Calculations on RhMg23Y6 (space group Fm-3m) with r2SCAN yield a principal EFG component Vzz at the Y site of -0.59 ×10²¹ V/m², a η of the EFG at Y of 0.00 and a principal EFG component Vzz at the Rh site of 0.00 ×10²¹ V/m².
Calculations on Ni4ScB (space group P6/mmm) with r2SCAN yield a shear modulus G of 85.2 GPa, a Young modulus of 222 GPa, a Poisson's ratio of 0.30, a mass density of 7.03 g/cm^3, a bulk modulus of 187 GPa and a universal anisotropy index A^U of 0.05.
Calculations on CaBa3 (space group Immm) with r2SCAN yield a K0 of 10 GPa.
Calculations on AgSm3SiS7 (space group P63) with r2SCAN yield a shear modulus G of 37.4 GPa, a Young modulus of 96.0 GPa, a Poisson's ratio of 0.28, a mass density of 5.23 g/cm^3, a bulk modulus of 73.4 GPa and a universal anisotropy index A^U of 0.04.
With HSE06, we obtain for orthorhombic perovskite potassium cadmium fluoride a calculated minimum vertical gap between the valence and conduction bands of 5.42 eV and a calculated Eg^SOC of 5.41 eV.
With r2SCAN+rVV10, we obtain for NaBr·2H2O (space group P21/c) a hole DOS effective mass of 19 m0, an effective density of states at the valence band edge at room temperature of 2.1e+21 per cm³ and a ΔE(VB1–VB2) of 0.00 eV.
Calculations on PaAc2N4 (space group Pbam) with HSE06 yield a calculated minimum vertical gap between the valence and conduction bands of 0.45 eV.
With r2SCAN+rVV10, we obtain for BiAs3S6 (space group P21/m) a mass density of 4.58 g/cm^3.
With r2SCAN, we obtain for W3TiCs2O12 (space group R-3m) a calculated min. direct gap (incl. SOC) of 2.85 eV.
Calculations on CdCuCs2Cl6 (space group I4/mmm) with r2SCAN+rVV10 yield a Cu–Cl nearest-neighbor distance of 2.30 Å, a Cd–Cl nearest-neighbor distance of 2.46 Å and a Cs–Cl nearest-neighbor distance of 3.56 Å.
With HSE06, we obtain for CsH (cesium hydride) (space group Pm-3m) a calculated E_gap of 3.65 eV. Experiment gives CsH (Fm-3m) a band gap of 4.4 eV (at zero pressure).
With HSE06, we obtain for Bi3SeS3 (space group P21/m) a calculated Eg^SOC of 0.00 eV.
Calculations on CsRbB2Cl8 (space group P-3) with r2SCAN+rVV10 yield a ΔEf of -1.62 eV per atom.
Calculations on BiDy2Na3Te6 (space group C2/m) with HSE06 (remark: 4f levels left out) yield a calculated minimum vertical gap between the valence and conduction bands of 2.67 eV.
Calculations on CsGdS2 (space group R-3m) with r2SCAN+rVV10 yield a mh* (ab plane) of 0.79 m0 and an effective hole mass along the crystallographic c axis of 4.9 m0.
With r2SCAN, we obtain for ZrInCuS3 (space group Cmcm) an electron effective mass along [100] of 0.33 m0, an effective mass of electrons along the crystallographic c axis of 1.6 m0 and a b-axis electron effective mass of 4.7 m0.
Calculations on HfHo2Cs2Te6 (space group C2/m) with r2SCAN+rVV10 shifted to the HSE06 gap (remark: 4f levels left out) yield a calculated absorption onset relative to the band gap of 0.72 eV, an E_onset (direct absorption, α = 10/μm) of 2.32 eV, an α_dir(589 nm) of 0.57 per μm and a limiting efficiency of a 0.5-micrometre-thick solar cell based on the direct absorption spectrum of 12.3 %.
Calculations on GaLaBa (space group P4/nmm) with r2SCAN yield a C11 of 45.8 GPa, a C12 of 3.1 GPa, a C13 of 21.3 GPa, a C33 of 52.2 GPa, a C44 of 11.0 GPa and a C66 of 14.8 GPa.
Calculations on Pd9Zr2Ge (space group P4/mmm) with r2SCAN yield a density of states at the Fermi level of 0.20 per eV per atom.
Calculations on C10H17NO3 (space group P21) with r2SCAN+rVV10 yield a N 2p PDOS per atom integrated over occupied states of 3.4 and an occupied N 2p band center relative to the valence band maximum of -4.39 eV.
Calculations on Li3Ca2RuO6 (space group C2/m) with r2SCAN yield a mean Bader atomic volume of lithium of 3.3 Å^3, a mean Bader atomic volume of calcium of 11.3 Å^3, a mean Bader atomic volume of ruthenium of 9.9 Å^3 and a mean Bader atomic volume of oxygen of 15.2 Å^3.
Calculations on SnPd6Te2 (space group I4mm) with r2SCAN yield a reflectivity for light of wavelength 450 nm of 58 %, a reflectivity for light of wavelength 550 nm of 61 %, a reflectivity for light of wavelength 633 nm of 65 % and a reflectivity for light of wavelength 650 nm of 65 %.
With r2SCAN, we obtain for Ni4SrSi4 (space group P42/nmc) a reflectivity for light of wavelength 450 nm of 51 %, a reflectivity for light of wavelength 550 nm of 52 %, a reflectivity for light of wavelength 633 nm of 54 % and a reflectivity for light of wavelength 650 nm of 53 %.
Calculations on Ta4BC (space group P2/m) with r2SCAN yield a principal EFG component Vzz at the B site of 0.07 ×10²¹ V/m², a η of the EFG at B of 0.11, an absolute value of the nuclear quadrupole coupling constant of boron of 0.064 MHz, a max. NQR freq. (B) of 0.032 MHz, a principal EFG component Vzz at the C site of 0.09 ×10²¹ V/m² and a η of the EFG at C of 0.31.